* monoclinic F₂FeO₂Sb (C2/c), Fe/Sb site exchange, charge: 0: r²SCAN+U formation energy of a close antisite pair 2.48 eV
* monoclinic Ge₆Pt₄Y₃ (P2₁/m), Ge/Pt site exchange, charge: 0: DFT-r2SCAN formation energy of a close antisite pair 1.02 eV
* tetragonal AlIn₃Sb₄ (I4̄2m), Al/In site exchange, charge: 0: r²SCAN+rVV10 formation energy of a close antisite pair 0.04 eV
* rhombohedral platinum(IV) selenide (PtSe₂) (R3̄m), Pt/Se site exchange, charge: 0: r²SCAN+rVV10 formation energy of a close antisite pair 2.83 eV
* trigonal Ba₃N₄O₉Si₆ (P3), Ba/Si site exchange, charge: 0: DFT-r2SCAN (remark: ends as another defect, in which an exchanged atom lies far from the site that it was given) formation energy of a close antisite pair 7.16 eV
* orthorhombic B₃FO₉Sr₅ (Pnma), B/Sr site exchange, charge: 0: DFT-r2SCAN (remark: ends as another defect, in which an exchanged atom lies far from the site that it was given) formation energy of a close antisite pair 5.09 eV
* monoclinic BaO₉TeW₂ (P2₁), Ba/Te site exchange, charge: 0: DFT-r2SCAN (remark: ends as another defect, in which an exchanged atom lies far from the site that it was given) formation energy of a close antisite pair 1.76 eV
* trigonal Ce₂N₂Se (P3̄m1), N/Se site exchange, charge: 0: DFT-r2SCAN (remark: ends as another defect, in which an exchanged atom lies far from the site that it was given) formation energy of a close antisite pair 4.01 eV
* monoclinic ClInO₃Te (P2₁/c), In/Te site exchange, charge: 0: r²SCAN+rVV10 formation energy of a close antisite pair 2.36 eV
* tetragonal Co₃Pt₅ (P4/mmm), Co/Pt site exchange, charge: 0: DFT-r2SCAN formation energy of a close antisite pair 0.41 eV
* chalcopyrite copper aluminum selenide, Al/Cu site exchange, charge: 0: DFT-r2SCAN formation energy of a close antisite pair 1.25 eV
* orthorhombic In₂Te (Cmcm), In/Te site exchange, charge: 0: r²SCAN+rVV10 formation energy of a close antisite pair 0.42 eV
* lautite (AsCuS), As/Cu site exchange, charge: 0: DFT-r2SCAN formation energy of a close antisite pair 1.96 eV
* monoclinic B₂La₅N₆ (C2/m), B/La site exchange, charge: 0: DFT-r2SCAN (remark: ends as another defect, in which an exchanged atom lies far from the site that it was given) formation energy of a close antisite pair 8.43 eV
* γ-dinickel orthosilicate, Ni/Si site exchange, charge: 0: r²SCAN+U formation energy of a close antisite pair 3.62 eV
* joegoldsteinite (manganese thiochromite), Cr/Mn site exchange, charge: 0: DFT-r2SCAN formation energy of a close antisite pair 1.44 eV
* LaCu4GeP2 (P4/nmm), Cu and Ge on each other's sites, charge: 0: DFT-r2SCAN formation energy of a close antisite pair 1.53 eV
* monoclinic BaGa₂Pt₂ (P2₁/c), Ga/Pt site exchange, charge: 0: DFT-r2SCAN formation energy of a close antisite pair 1.83 eV
* Rh2Al5 (P63/mmc), Al and Rh on each other's sites, charge: 0: DFT-r2SCAN formation energy of a close antisite pair 1.67 eV
* rhombohedral AlCFe₃ (R3̄m), Al/Fe site exchange, charge: 0: DFT-r2SCAN formation energy of a close antisite pair 1.61 eV
* monoclinic CuNb2O6 (P21/c), Cu and Nb on each other's sites, charge: 0: DFT-r2SCAN formation energy of a close antisite pair 1.35 eV
* tetragonal SrZn₁₁ (I4₁/amd), Sr/Zn site exchange, charge: 0: DFT-r2SCAN (remark: ends as another defect, in which an exchanged atom lies far from the site that it was given) formation energy of a close antisite pair 3.59 eV
* rhombohedral As₃Sn₄ (R3̄m), As/Sn site exchange, charge: 0: r²SCAN+rVV10 formation energy of a close antisite pair 0.72 eV
* trigonal RhSn₄ (P3₁21), Rh/Sn site exchange, charge: 0: DFT-r2SCAN formation energy of a close antisite pair 2.19 eV
* rhombohedral O₆ScY₃ (R3̄), Sc/Y site exchange, charge: 0: DFT-r2SCAN formation energy of a close antisite pair 0.47 eV
* orthorhombic CuSiTi (Pnma), Cu/Si site exchange, charge: 0: DFT-r2SCAN formation energy of a close antisite pair 1.49 eV
* D019 Fe₃Ga, Fe/Ga site exchange, charge: 0: DFT-r2SCAN formation energy of a close antisite pair 1.12 eV
* Sr3In2P4 (Pnnm), In and Sr on each other's sites, charge: 0: r²SCAN+rVV10 formation energy of a close antisite pair 2.38 eV
* tetragonal CuInMg₂S₄ (I4̄2m), Cu/Mg site exchange, charge: 0: DFT-r2SCAN formation energy of a close antisite pair 0.27 eV
* hexagonal Ag₅Sr (P6/mmm), Ag/Sr site exchange, charge: 0: DFT-r2SCAN formation energy of a close antisite pair 2.21 eV
* orthorhombic BiLa₂Ni (Pnma), Bi/Ni site exchange, charge: 0: r²SCAN+rVV10 formation energy of a close antisite pair 2.40 eV
* ZrRuAs (P-62m), As and Ru on each other's sites, charge: 0: DFT-r2SCAN formation energy of a close antisite pair 2.28 eV